{"compound": "Mg2Sc6B8F", "space_group": "#156", "method": "GGA-PBEsol", "shear elastic modulus [GPa]": 75, "Young's modulus of elasticity [GPa]": 184}
{"compound": "Ta8Zr3C7", "space_group": "#12", "method": "r²SCAN", "shear elastic modulus [GPa]": 109, "Young's modulus of elasticity [GPa]": 284}
{"compound": "Cs2NiC2", "space_group": "P-3m1", "method": "r²SCAN+rVV10", "shear elastic modulus [GPa]": 14, "Young's modulus of elasticity [GPa]": 38}
{"compound": "AgZn2BSe4", "space_group": "I-42m", "method": "r²SCAN", "shear elastic modulus [GPa]": 30, "Young's modulus of elasticity [GPa]": 79}
{"compound": "MoZnN2", "space_group": "#194", "method": "r²SCAN", "shear elastic modulus [GPa]": 121, "Young's modulus of elasticity [GPa]": 317}
{"compound": "GaMg6Li5Na4Sb8O32", "space_group": "#82", "method": "r²SCAN", "shear elastic modulus [GPa]": 61, "Young's modulus of elasticity [GPa]": 154}
{"compound": "InFe15GdSi15O48", "space_group": "#1", "method": "r²SCAN+U", "shear elastic modulus [GPa]": 43, "Young's modulus of elasticity [GPa]": 109}
{"compound": "Hf5Te2", "space_group": "#139", "method": "r²SCAN+rVV10", "shear elastic modulus [GPa]": 43, "Young's modulus of elasticity [GPa]": 104}
{"compound": "TaTi3O2", "space_group": "#63", "method": "r²SCAN", "shear elastic modulus [GPa]": 75, "Young's modulus of elasticity [GPa]": 199}
{"compound": "Cu10Ag13Te3I21", "space_group": "#25", "method": "r²SCAN+rVV10", "shear elastic modulus [GPa]": 7, "Young's modulus of elasticity [GPa]": 20}
{"compound": "Sn3Pt2Mg", "space_group": "#115", "method": "r²SCAN", "shear elastic modulus [GPa]": 38, "Young's modulus of elasticity [GPa]": 101}
{"compound": "Ti2MnLaO6", "space_group": "#26", "method": "r²SCAN", "shear elastic modulus [GPa]": 75, "Young's modulus of elasticity [GPa]": 196}
{"compound": "Al4LiNa3Te8", "space_group": "#81", "method": "r²SCAN", "shear elastic modulus [GPa]": 9, "Young's modulus of elasticity [GPa]": 23}
{"compound": "ThAl2SrO6", "space_group": "#123", "method": "r²SCAN", "shear elastic modulus [GPa]": 143, "Young's modulus of elasticity [GPa]": 350}
{"compound": "Ta4Hf4Ba7KO24", "space_group": "#215", "method": "r²SCAN", "shear elastic modulus [GPa]": 103, "Young's modulus of elasticity [GPa]": 260}
{"compound": "Ba7Ta6O21", "space_group": "R-3m", "method": "r²SCAN", "shear elastic modulus [GPa]": 75, "Young's modulus of elasticity [GPa]": 191}
{"compound": "AlFeZn4O7", "space_group": "#10", "method": "r²SCAN+U", "shear elastic modulus [GPa]": 23, "Young's modulus of elasticity [GPa]": 61}
{"compound": "LiLa7Ni8O16(O2)8", "space_group": "P1", "method": "r²SCAN+U", "shear elastic modulus [GPa]": 40, "Young's modulus of elasticity [GPa]": 104}
{"compound": "SiP2O7NH3", "space_group": "#143", "method": "r²SCAN+rVV10", "shear elastic modulus [GPa]": 57, "Young's modulus of elasticity [GPa]": 132}
{"compound": "Sc2WO6", "space_group": "P2/c", "method": "r²SCAN+U", "shear elastic modulus [GPa]": 78, "Young's modulus of elasticity [GPa]": 205}
{"compound": "Ni6ScGe4", "space_group": "#187", "method": "r²SCAN", "shear elastic modulus [GPa]": 57, "Young's modulus of elasticity [GPa]": 154}
{"compound": "Ti4Zn3SrO12", "space_group": "#204", "method": "r²SCAN", "shear elastic modulus [GPa]": 116, "Young's modulus of elasticity [GPa]": 297}
{"compound": "IrCoSi", "space_group": "#62", "method": "r²SCAN", "shear elastic modulus [GPa]": 100, "Young's modulus of elasticity [GPa]": 265}
{"compound": "VS2", "space_group": "I-4m2", "method": "r²SCAN", "shear elastic modulus [GPa]": 27, "Young's modulus of elasticity [GPa]": 68}
{"compound": "W5Re2C7", "space_group": "C2", "method": "r²SCAN", "shear elastic modulus [GPa]": 308, "Young's modulus of elasticity [GPa]": 740}
{"compound": "Mo6AlSi", "space_group": "Pm-3", "method": "r²SCAN", "shear elastic modulus [GPa]": 138, "Young's modulus of elasticity [GPa]": 351}
{"compound": "Heusler ScPd2Al", "space_group": "Fm-3m", "method": "r²SCAN", "shear elastic modulus [GPa]": 44, "Young's modulus of elasticity [GPa]": 119}
{"compound": "Be2TaC2", "space_group": "#164", "method": "r²SCAN", "shear elastic modulus [GPa]": 241, "Young's modulus of elasticity [GPa]": 553}
{"compound": "V7S8", "space_group": "#152", "method": "r²SCAN", "shear elastic modulus [GPa]": 63, "Young's modulus of elasticity [GPa]": 155}
{"compound": "VGeSi", "space_group": "#129", "method": "r²SCAN", "shear elastic modulus [GPa]": 117, "Young's modulus of elasticity [GPa]": 274}
{"compound": "Hf6Ge7Se7", "space_group": "#13", "method": "r²SCAN+rVV10", "shear elastic modulus [GPa]": 71, "Young's modulus of elasticity [GPa]": 174}
{"compound": "YbGe2As2", "space_group": "#166", "method": "r²SCAN+D4", "shear elastic modulus [GPa]": 39, "Young's modulus of elasticity [GPa]": 94}